Simulation summary

1. Pt2Be (Fm-3m): DFT (PBE) mass density 15.87 g/cm³, energy relative to the most stable decomposition products 61 meV atom⁻¹, cohesive energy 5.44 eV atom⁻¹, total density of states (TDOS) at E_F 0.37 per eV per atom
2. YRhSn₂ (Cmcm): DFT (r2SCAN) mass density 8.20 g/cm³, energy relative to the most stable decomposition products 5 meV atom⁻¹, cohesive energy 4.79 eV atom⁻¹, total density of states (TDOS) at E_F 0.38 per eV per atom
3. LaTeI (Pmmn): rev-vdW-DF2 heat of formation -1.51 eV atom⁻¹
4. ThNb₂Si₂C (P4/mmm): DFT (r2SCAN) magnetic moment 0.00 Bohr magnetons per atom